Calculated properties

| Formula | System | Method | Remark | Segregation energy from a substitutional site in bulk Rh (negative if bound) [eV] |
|---|---|---|---|---|
| ruthenium impurity at the CSL Σ5 (310)[001] symmetric tilt boundary in fcc rhodium | substituting for Rh 1.8 Å from the boundary plane, one solute atom per 0.91 nm² | r2SCAN | this method missed its lab check | 0.02 |